Q: What does r2SCAN give for tetragonal Hf₂CoRh (P4/mmm)?
A: The PDOS(EF) of hafnium 5d orbitals per eV per atom of Hf is 0.57, the PDOS(EF) of cobalt 3d orbitals per eV per atom of Co is 0.21 and the PDOS(EF) of rhodium 4d orbitals per eV per atom of Rh is 0.60.

Q: What does r2SCAN give for Hf3Mn2Fe7 (R-3m)?
A: The relative change in magnetic moment per unit volumetric strain, (dM/M)/(dV/V) is 1.37 and the bulk modulus is 134 GPa.

Q: What does HSE06 give for monoclinic RbO₃ (rubidium ozonide) (P2₁/c)?
A: The maximum absolute local magnetic moment on O (atomic-sphere integration) is 0.30 μ_B.

Q: What does r2SCAN give for ScAu2Al4 (Pnma)?
A: The DOS at the Fermi level is 0.26 per eV per atom.

Q: What does r2SCAN give for rhombohedral Sc₂MgO (R3m)?
A: The real permittivity ε′ at 633 nm is -4.0 and the absorptive part ε2 of the complex permittivity for 633 nm light is 12.

Task: estimate the r2SCAN result for Tb3In5S12 (P21/m).
Answer: Pugh's ratio B/G 2.40, longitudinal wave speed cL 4.38 km s⁻¹, transverse sound velocity 2.27 km s⁻¹, average elastic wave velocity vm 2.54 km s⁻¹, Debye temperature 267 K and glass limit of κ_lat 0.62 W/(m K)

Task: estimate the r2SCAN+rVV10 result for rhombohedral Sr₃Ca₃SnS₈ (R3̄m).
Answer: mean Bader atomic volume of strontium 18.7 Å3, mean Bader atomic volume of calcium 13.6 Å3, mean Bader atomic volume of tin 15.1 Å3 and mean Bader atomic volume of sulfur 34.1 Å3

Task: estimate the r2SCAN result for tetragonal La₄Al (I4/m).
Answer: PDOS(EF) of lanthanum 5d orbitals per eV per atom of La 1.02, PDOS(EF) of lanthanum 4f orbitals per eV per atom of La 0.13 and PDOS(EF) of aluminum 3p orbitals per eV per atom of Al 0.32

Task: estimate the r2SCAN result for Nb4AuIn (Cmmm).
Answer: bulk modulus 164 GPa

Task: estimate the r2SCAN+U+rVV10 result for CH7ClCuN2O6 (Pnma).
Answer: net magnetization 0.00 μ_B/atom

Q: What does r2SCAN give for tetragonal Ca₂Pd₃InGa₄ (P4̄m2)?
A: The 450 nm reflectance is 56 %, the 550 nm reflectance is 62 %, the 633 nm reflectance is 75 % and the 650 nm reflectance is 76 %.

Task: estimate the r2SCAN+U result for Sr2MnCrO6 (Fm-3m).
Answer: lightness in the CIE L*a*b* color space 57, CIELAB a* (+ red, − green) 1, b* coordinate in CIELAB colour space -5 and C*ab 5